First-principles data

When V_O in a-InGaZnO<sub>4</sub> (cooling rate 3 K/ps) (site-averaged, O coordinated to 4 In) is calculated with DFT (r2SCAN) (remark: a learned potential made the glass; not checked against measurements), the energy offset from the mean O site, q = +2 is 0.00 eV.

When oxygen vacancy in amorphous In–Ga–Zn–O (In:Ga:Zn = 2:1:2) (averaged over all O with 2 In and 2 Ga nearest neighbours) is calculated with DFT (r2SCAN) (remark: a learned potential made the glass; not checked against measurements), the energy offset from the mean O site, q = +2 is -0.32 eV.

When oxygen vacancy in amorphous In–Ga–Zn–O (In:Ga:Zn = 2:1:1) (averaged over O sites coordinated by 2 In, 1 Ga and 1 Zn) is calculated with DFT (r2SCAN) (remark: a learned potential made the glass; not checked against measurements), the energy offset from the mean O site, q = +2 is 0.05 eV.

When an O vacancy in amorphous In-Zn oxide (In:Zn = 2:1) (mean over O sites bonded to 1 In + 3 Zn) is calculated with DFT (r2SCAN) (remark: a learned potential made the glass; not checked against measurements), the energy offset from the mean O site, q = +2 is 0.01 eV.

We ran DFT (r2SCAN) on an O vacancy in amorphous In-Ga-Zn oxide (In:Ga:Zn = 4:2:3) (mean over O sites bonded to 3 In + 1 Zn) (remark: a learned potential made the glass; not checked against measurements) and found that its energy offset from the mean O site, q = +2 is 0.01 eV.

We ran DFT (r2SCAN) on interstitial hydrogen in amorphous indium gallium zinc oxide (In:Ga:Zn = 1:3:2) (averaged over all O with 2 In and 2 Zn nearest neighbours) (remark: a learned potential made the glass; not checked against measurements) and found that its energy offset from the mean O site, q = +1 is -0.32 eV.

When hydrogen interstitial defect in a-Ga-Zn-O, Ga/Zn = 5/1 (site-averaged, O coordinated to 4 Ga) is calculated with DFT (r2SCAN) (remark: a learned potential made the glass; not checked against measurements), the energy offset from the mean O site, q = +1 is 0.32 eV.

When interstitial H in amorphous In-Ga-Zn oxide (In:Ga:Zn = 2:2:1) (mean over O sites bonded to 3 Ga) is calculated with DFT (r2SCAN) (remark: a learned potential made the glass; not checked against measurements), the energy offset from the mean O site, q = +1 is 0.15 eV.

When hydrogen interstitial defect in a-In-Ga-O, In/Ga = 3/1 (site-averaged, O coordinated to 3 In) is calculated with DFT (r2SCAN) (remark: a learned potential made the glass; not checked against measurements), the energy offset from the mean O site, q = +1 is -0.29 eV.

When interstitial H in amorphous In-Ga-Zn oxide (In:Ga:Zn = 2:3:1) (mean over O sites bonded to 2 Ga + 1 Zn) is calculated with DFT (r2SCAN) (remark: a learned potential made the glass; not checked against measurements), the energy offset from the mean O site, q = +1 is -0.08 eV.

We ran DFT (r2SCAN) on interstitial hydrogen in amorphous indium gallium zinc oxide (In:Ga:Zn = 3:1:2) (site-averaged, O coordinated to 3 In) (remark: a learned potential made the glass; not checked against measurements) and found that its energy offset from the mean O site, q = +1 is -0.25 eV.

When oxygen vacancy in amorphous In–Ga–Zn–O (In:Ga:Zn = 1:3:6) (averaged over all O with 1 In and 3 Zn nearest neighbours) is calculated with DFT (r2SCAN) (remark: a learned potential made the glass; not checked against measurements), the energy offset from the mean O site, q = +2 is -0.30 eV.

We ran DFT (r2SCAN) on interstitial hydrogen in amorphous indium gallium zinc oxide (In:Ga:Zn = 10:1:1) (averaged over all O with 3 In and 1 Zn nearest neighbours) (remark: a learned potential made the glass; not checked against measurements) and found that its energy offset from the mean O site, q = +1 is 0.10 eV.